| crystal | symmetry | case | functional | remark | result |
|---|---|---|---|---|---|
| GaNiIrCd | No. 216 | - | HSE06 hybrid DFT | - | electronic DOS in a window of about ±0.2 eV centered on the Fermi energy 0.350 states/eV per atom; mean Fermi speed 8.623 10⁵ m/s |
| layered perovskite TiSr₂O₄ | - | - | SOGGA11 | doubtful | effective mass of electrons 0.67 m_0 |
| Ag₂Mn₂AsS₆ | No. 12 | without spin polarization | HSE06 hybrid DFT | - | calculated VBM–CBM gap 0.0 eV |
| Fe10CoPt | P-1 | - | MS-B86bl | - | magnetic moment per atom 2.4 μB/atom |